DFT results

Q: What does r2SCAN+D3(BJ) give for the (010) surface of InAl2NAs2 (Cm) (7.5 Å film)?
A: The surface energy γ is 0.7 J/m^2.

Q: What does r2SCAN meta-GGA give for the (010) surface of BiMnS2Cl (Pnma) (3.8 Å thick film) (remark: not the ground state)?
A: The surface energy γ is 0.3 J/m^2.